Crystal  Space group  Case  Functional  Remark  Result
NaLi3Ti4B12  R-3m  -  r2SCAN  -  bulk modulus 75 GPa
B4 W1 Y1  Cmmm  -  r2SCAN+rVV10  -  formation energy -0.64 eV per atom
Fe1 Ni1 P1  P6̄2m  -  r2SCAN  -  volume 11.2 Å³ per atom
Pd15 Se2  P4̄m2  -  r2SCAN  -  density 10.50 g/cm³; energy above competing phases 38 meV/atom; cohesive energy 3.98 eV/atom; states at Fermi level 1.06 per eV per atom
Au2 Cs2 Pd1  Cmce  -  r2SCAN+rVV10  -  density 8.58 g/cm³; energy above competing phases -10 meV/atom; cohesive energy 2.99 eV/atom; states at Fermi level 0.23 per eV per atom
Al2 Cu3 Hf4 Ir2 Sn3 Ta1  C2  -  r2SCAN  -  bulk modulus 137 GPa
Ge1 Nb2 Te4  P2₁/c  -  r2SCAN+rVV10  -  volume 26.6 Å³ per atom
Al1 Si1 Zr1 (021) surface  Cmcm  -  r2SCAN  -  work function 4.07 eV
Ge6 In14 S28 Te1 (001) surface  P1̄  -  r2SCAN  -  surface energy 0.23 J/m²
Cl47 Gd1 Pb7 Se1 Th8  P1  -  r2SCAN+rVV10  -  shear modulus 12 GPa; Young's modulus 31 GPa
In1 P2 Tl1  I4̄2d  -  the study of doping limits (r2SCAN, against HSE06's band edges)  -  p-type doping limit above the valence-band top -0.10 eV; n-type doping limit below the conduction-band bottom -1.20 eV
Sn1 Te3 Th1  Pnma  interstitial H atom  r2SCAN+rVV10, against HSE06's band edges  -  defect's donor level, below the conduction-band bottom 1.08 eV; defect's acceptor level, above the valence-band top 0.39 eV; defect's deepest level, from the nearer band edge 0.39 eV; formation energy of interstitial H⁺ at the valence-band top 1.00 eV
Al1 As1 Ni1 O5  P1̄  -  r2SCAN+U  -  magnetic moment 0.00 μB per atom
beta-MgCl₂ (0001) surface  -  -  r2SCAN+rVV10  -  ionization energy 8.46 eV
Cu1 In1 Pt2 Sn2 Zr3 (021) surface  Imm2  -  r2SCAN  may be polar  surface energy 1.83 J/m²
Ge1 N2 Sc1 Ti2 (0001) surface  P6₃mc  -  r2SCAN  -  surface energy 2.24 J/m²
K2 S4 Se1  P1̄  -  HSE06+D3  -  formation energy -0.70 eV per atom
Nb1 P1 Si1 (001) surface  P4/nmm  sites: 1  RPA, on RPBE's structures  -  adsorption energy of H in the RPA -0.34 eV
NdAgCl4  I41/a  (100) surface  r2SCAN+rVV10  -  surface energy 0.34 J/m²
Ca7 Nb2 O12 (011̄2) surface  R32  -  r2SCAN  perhaps lowered by a distortion  surface energy 1.12 J/m²
Au6 K1 Sb2  P4/mmm  -  r2SCAN  -  bulk modulus 43 GPa
Ba1 Ca6 O17 P4  R3̄m  -  r2SCAN  -  formation energy -3.17 eV per atom
I2 Pb2 Se1  R3̄m  interstitial H atom  the study of a defect (r2SCAN+rVV10, against HSE06's band edges)  -  defect's formation energy in mid-gap, under the growth that favours it 1.68 eV
NiAs-type MgSe  P63/mmc  (10-11) surface  r2SCAN+rVV10  -  surface energy 0.80 J/m²
Ag1 Be5 Cu9 Si5 Te20  I4̄  interstitial H atom  r2SCAN+rVV10, against HSE06's band edges  -  defect's deepest level, from the nearer band edge 0.35 eV; defect's donor level, below the conduction-band bottom 0.99 eV; defect's acceptor level, above the valence-band top 0.35 eV
Ge1 O6 Zr2  I4₁/a  -  TASK  -  theoretical excess of the least direct gap over the band gap in TASK 0.05 eV
Ni2TlP2  I4/mmm  -  r2SCAN  -  density 6.98 g/cm³; energy above competing phases 109 meV/atom; cohesive energy 3.91 eV/atom; states at Fermi level 0.44 per eV per atom
Be1 Ga2 N4 Si1  Pc  interstitial H atom  r2SCAN  -  binding energy of one added H atom -3.24 eV; volume that one added H atom takes up 2.4 Å³; change of the cell's net moment with one H atom added 1 μB
C6 K2 Pt2 Zn3  P3̄m1  -  a learned potential, on slabs that it relaxed and DFT didn't  -  mean surface energy of the equilibrium shape, from slabs that a learned potential relaxed and DFT didn't 0.62 J/m²; share of the equilibrium shape on its main form of face, from slabs that a learned potential relaxed and DFT didn't 71 %; flatness of the equilibrium shape, from slabs that a learned potential relaxed and DFT didn't 4.79; elongation of the equilibrium shape, from slabs that a learned potential relaxed and DFT didn't 1; sphericity of the equilibrium shape, from slabs that a learned potential relaxed and DFT didn't 0.64
Bi7 Na8 O24 Sb1  R3  -  the study of doping limits (r2SCAN, against HSE06's band edges)  -  n-type doping limit below the conduction-band bottom -1.11 eV
Ge1 Nd1 Os1 Si2 (103) surface  I4mm  -  r2SCAN  -  surface energy 1.52 J/m²
N2 Po1 Zr2  P2₁/m  no spin  r2SCAN  -  formation energy -1.55 eV per atom